We ran WC on SiO2 (space group P6_222, no. 180) ((0001) in-plane biaxial strain of +1.5%, no out-of-plane cell relaxation) and found that its calculated electronic band gap is 5.7 eV. Measurements on unstrained SiO2 (amorphous) find a band gap of 8.9 eV (approximate).